With r²SCAN, we obtain for NiPt5Ga2 (space group Pbam) a field gradient Vzz (Ni) of -2.27 ×10²¹ V/m², a field gradient's asymmetry (Ni) of 0.94, a quadrupole coupling size (Ni) of 8.89 MHz, a highest NQR line (Ni) of 5.05 MHz, a field gradient Vzz (Ga) of 2.28 ×10²¹ V/m² and a field gradient's asymmetry (Ga) of 0.50.
With r²SCAN, we obtain for Zr2Cu2Zn (space group P4/mbm) a field gradient Vzz (Zr) of -6.08 ×10²¹ V/m², a field gradient's asymmetry (Zr) of 0.79, a quadrupole coupling size (Zr) of 25.9 MHz, a highest NQR line (Zr) of 7.10 MHz, a field gradient Vzz (Cu) of -2.11 ×10²¹ V/m² and a field gradient's asymmetry (Cu) of 0.86.
Calculations on SrCuZn2F8 (space group Cmmm) with r²SCAN+U yield a field gradient Vzz (Sr) of -7.40 ×10²¹ V/m², a field gradient's asymmetry (Sr) of 0.90, a quadrupole coupling size (Sr) of 54.6 MHz, a highest NQR line (Sr) of 8.48 MHz, a field gradient Vzz (Cu) of -27.7 ×10²¹ V/m² and a field gradient's asymmetry (Cu) of 0.07.
With r²SCAN, we obtain for YNiRh (space group Imma) a field gradient Vzz (Rh) of -8.62 ×10²¹ V/m² and a field gradient's asymmetry (Rh) of 0.38.
With r²SCAN, we obtain for hexagonal yttrium oxide (space group P-3m1) a field gradient Vzz (Y) of 8.08 ×10²¹ V/m² and a field gradient's asymmetry (Y) of 0.00.
With r²SCAN, we obtain for SrIrAs (space group I4_1md) a field gradient Vzz (Sr) of -2.85 ×10²¹ V/m², a field gradient's asymmetry (Sr) of 0.46, a quadrupole coupling size (Sr) of 21.1 MHz, a highest NQR line (Sr) of 3.45 MHz, a field gradient Vzz (As) of 2.35 ×10²¹ V/m² and a field gradient's asymmetry (As) of 0.74.
Calculations on BaLaAgTe2Se (space group Cmcm) with r²SCAN+rVV10 yield a field gradient Vzz (Se) of 11.2 ×10²¹ V/m² and a field gradient's asymmetry (Se) of 0.98.
Calculations on Rb2CdSiS4 (space group Fddd) with r²SCAN+rVV10 yield a field gradient Vzz (Si) of -0.199 ×10²¹ V/m², a field gradient's asymmetry (Si) of 0.54, a field gradient Vzz (S) of -8.94 ×10²¹ V/m², a field gradient's asymmetry (S) of 0.99, a quadrupole coupling size (S) of 15.0 MHz and a highest NQR line (S) of 8.65 MHz.
Calculations on silver niobate (space group R3c) with r²SCAN yield a field gradient Vzz (Ag) of 4.31 ×10²¹ V/m², a field gradient's asymmetry (Ag) of 0.00, a field gradient Vzz (Nb) of 2.29 ×10²¹ V/m², a field gradient's asymmetry (Nb) of 0.00, a quadrupole coupling size (Nb) of 17.7 MHz and a highest NQR line (Nb) of 2.95 MHz.
With r²SCAN+rVV10, we obtain for La6Ge2AsTe3 (space group C2/m) a field gradient Vzz (Ge) of 1.19 ×10²¹ V/m², a field gradient's asymmetry (Ge) of 0.18, a quadrupole coupling size (Ge) of 5.64 MHz, a highest NQR line (Ge) of 0.938 MHz, a field gradient Vzz (As) of 1.35 ×10²¹ V/m² and a field gradient's asymmetry (As) of 0.68.
Calculations on CaPb2As2 (space group R-3m) with r²SCAN+rVV10 yield a field gradient Vzz (As) of -3.78 ×10²¹ V/m², a field gradient's asymmetry (As) of 0.00, a quadrupole coupling size (As) of 28.4 MHz and a highest NQR line (As) of 14.2 MHz.
With r²SCAN, we obtain for Nd3TaO7 (space group Cmcm) a field gradient Vzz (Ta) of 12.9 ×10²¹ V/m², a field gradient's asymmetry (Ta) of 0.78, a quadrupole coupling size (Ta) of 988 MHz and a highest NQR line (Ta) of 198 MHz.
With r²SCAN, we obtain for SrAg2SnGe (space group I4mm) a field gradient Vzz (Sr) of 1.46 ×10²¹ V/m², a field gradient's asymmetry (Sr) of 0.00, a quadrupole coupling size (Sr) of 10.8 MHz, a highest NQR line (Sr) of 1.79 MHz, a field gradient Vzz (Ag) of 2.26 ×10²¹ V/m² and a field gradient's asymmetry (Ag) of 0.29.
With r²SCAN+rVV10, we obtain for Cs2SrCaBi2 (space group P-4m2) a field gradient Vzz (Bi) of -15.1 ×10²¹ V/m², a field gradient's asymmetry (Bi) of 0.16, a quadrupole coupling size (Bi) of 154 MHz and a highest NQR line (Bi) of 25.6 MHz.
Calculations on Mg2RhIn (space group P6_3/mmc) with r²SCAN yield a field gradient Vzz (Mg) of -0.73 ×10²¹ V/m², a field gradient's asymmetry (Mg) of 0.00, a quadrupole coupling size (Mg) of 3.52 MHz, a highest NQR line (Mg) of 1.06 MHz, a field gradient Vzz (Rh) of 2.47 ×10²¹ V/m² and a field gradient's asymmetry (Rh) of 0.00.
Calculations on FrTiPo2 (space group C2/c) with r²SCAN+rVV10 yield a field gradient Vzz (Po) of 10.5 ×10²¹ V/m² and a field gradient's asymmetry (Po) of 0.34.
Calculations on WSb3(PO4)6 (space group R3) with r²SCAN+U yield a field gradient Vzz (W) of 1.57 ×10²¹ V/m² and a field gradient's asymmetry (W) of 0.00.
With r²SCAN+rVV10, we obtain for RbK2LaI6 (space group R3) a field gradient Vzz (Rb) of 1.47 ×10²¹ V/m², a field gradient's asymmetry (Rb) of 0.00, a quadrupole coupling size (Rb) of 4.76 MHz, a highest NQR line (Rb) of 2.38 MHz, a field gradient Vzz (La) of -0.86 ×10²¹ V/m² and a field gradient's asymmetry (La) of 0.00.
With r²SCAN, we obtain for TbRu2Ge2 (space group I4/mmm) a field gradient Vzz (Ru) of 4.54 ×10²¹ V/m², a field gradient's asymmetry (Ru) of 0.00, a quadrupole coupling size (Ru) of 50.5 MHz, a highest NQR line (Ru) of 15.2 MHz, a field gradient Vzz (Ge) of 6.94 ×10²¹ V/m² and a field gradient's asymmetry (Ge) of 0.00.
With r²SCAN, we obtain for Zr3Pd4Bi2Sb2 (space group I-42m) a field gradient Vzz (Bi) of -24.5 ×10²¹ V/m², a field gradient's asymmetry (Bi) of 0.17, a quadrupole coupling size (Bi) of 250 MHz, a highest NQR line (Bi) of 41.5 MHz, a field gradient Vzz (Sb) of 5.42 ×10²¹ V/m² and a field gradient's asymmetry (Sb) of 0.76.
With r²SCAN, we obtain for ZrCo2Ga3 (space group P6/mmm) a field gradient Vzz (Zr) of 9.83 ×10²¹ V/m², a field gradient's asymmetry (Zr) of 0.10, a quadrupole coupling size (Zr) of 41.8 MHz, a highest NQR line (Zr) of 12.5 MHz, a field gradient Vzz (Co) of 2.25 ×10²¹ V/m² and a field gradient's asymmetry (Co) of 0.24.
With r²SCAN, we obtain for Zr4SbAs2P (space group P-6m2) a field gradient Vzz (Sb) of -3.10 ×10²¹ V/m², a field gradient's asymmetry (Sb) of 0.00, a quadrupole coupling size (Sb) of 40.7 MHz, a highest NQR line (Sb) of 12.2 MHz, a field gradient Vzz (As) of 2.09 ×10²¹ V/m² and a field gradient's asymmetry (As) of 0.00.
With r²SCAN+rVV10, we obtain for KLu(C2O4)2·4H2O (space group I4_1/a) a field gradient Vzz (K) of -1.80 ×10²¹ V/m², a field gradient's asymmetry (K) of 0.00, a quadrupole coupling size (K) of 2.62 MHz, a highest NQR line (K) of 1.31 MHz, a field gradient Vzz (Lu) of 0.24 ×10²¹ V/m² and a field gradient's asymmetry (Lu) of 0.00.
With r²SCAN, we obtain for Sr6Zn5In (space group Cmmm) a field gradient Vzz (In) of -2.12 ×10²¹ V/m², a field gradient's asymmetry (In) of 0.41, a quadrupole coupling size (In) of 39.5 MHz and a highest NQR line (In) of 6.49 MHz.
With r²SCAN+U, we obtain for Cr2(PO4)(P2O7) (space group C2/c) a field gradient Vzz (Cr) of 2.43 ×10²¹ V/m², a field gradient's asymmetry (Cr) of 0.22, a quadrupole coupling size (Cr) of 8.81 MHz and a highest NQR line (Cr) of 4.44 MHz.
Calculations on Ta2InC (space group P63/mmc) with r²SCAN yield a field gradient Vzz (Ta) of 11.3 ×10²¹ V/m², a field gradient's asymmetry (Ta) of 0.00, a quadrupole coupling size (Ta) of 868 MHz, a highest NQR line (Ta) of 186 MHz, a field gradient Vzz (In) of -19.5 ×10²¹ V/m² and a field gradient's asymmetry (In) of 0.00.
With r²SCAN, we obtain for La2YRh4As3 (space group P-4m2) a field gradient Vzz (La) of 4.87 ×10²¹ V/m², a field gradient's asymmetry (La) of 0.05, a quadrupole coupling size (La) of 24.3 MHz, a highest NQR line (La) of 5.20 MHz, a field gradient Vzz (Y) of 6.75 ×10²¹ V/m² and a field gradient's asymmetry (Y) of 0.00.
With r²SCAN+rVV10, we obtain for Ca3Ce2ThP6 (space group C2/m) a field gradient Vzz (Ce) of 4.75 ×10²¹ V/m², a field gradient's asymmetry (Ce) of 0.03, a field gradient Vzz (Th) of 11.2 ×10²¹ V/m², a field gradient's asymmetry (Th) of 0.03, a quadrupole coupling size (Th) of 839 MHz and a highest NQR line (Th) of 252 MHz.
Calculations on ScNb5 (space group Cmmm) with r²SCAN yield a field gradient Vzz (Sc) of -0.64 ×10²¹ V/m², a field gradient's asymmetry (Sc) of 0.72, a quadrupole coupling size (Sc) of 3.38 MHz and a highest NQR line (Sc) of 0.685 MHz.
With r²SCAN, we obtain for Rh3S4 (space group Fd-3m) a field gradient Vzz (S) of 2.53 ×10²¹ V/m², a field gradient's asymmetry (S) of 0.00, a quadrupole coupling size (S) of 4.24 MHz and a highest NQR line (S) of 2.12 MHz.
Calculations on Sc2V4Ge3C3 (space group C2/c) with r²SCAN yield a field gradient Vzz (Sc) of 0.87 ×10²¹ V/m², a field gradient's asymmetry (Sc) of 0.97, a quadrupole coupling size (Sc) of 4.62 MHz and a highest NQR line (Sc) of 0.891 MHz.
With r²SCAN, we obtain for Hf4InGe7 (space group I-4m2) a field gradient Vzz (In) of -7.17 ×10²¹ V/m², a field gradient's asymmetry (In) of 0.00, a quadrupole coupling size (In) of 134 MHz and a highest NQR line (In) of 22.3 MHz.